DFT results

YNiHgGe2 (space group #119), (001) plane strained biaxially by +1.5% / MACE-MPA-0 (machine-learned potential) (remark: without LO-TO splitting) / highest zone-center phonon frequency: 235 cm⁻¹